DFT results

At the DFT-HSE06 level, a chlorine vacancy defect in CdCON2H4Cl2 (P-1) (2i Wyckoff site with reduced coordinates (0.29, 0.5, 0.68)) shows a transition level above valence band (+1/-1) of 3.26 eV and a transition level below conduction band (+1/-1) of 1.99 eV.
According to r2SCAN with HSE06 band edges, an ytterbium-for-magnesium substitution in akimotoite (MgSiO3) (R-3) (at the chemical potential limit most favorable to the defect) has a formation energy with Fermi level at valence band top (charge +2) of -2.97 eV, a formation energy with Fermi level at valence band top (charge +1) of -2.44 eV and a formation energy with Fermi level at valence band top (charge 0) of 2.23 eV.
According to r2SCAN with HSE06 band edges, a boron-on-silicon antisite defect in okayamalite (Ca2SiB2O7) (remark: further charges may be stable) has a unpaired electrons (charge 0) of 1 and a unpaired electrons (charge -1) of 0.00.
According to DFT-r2SCAN, a dilute oxygen-for-nitrogen substitution in inverse perovskite Sc3InN (remark: with a chemical potential of -4.83 eV for the replaced atom) has a heat of solution from its element of -6.65 eV.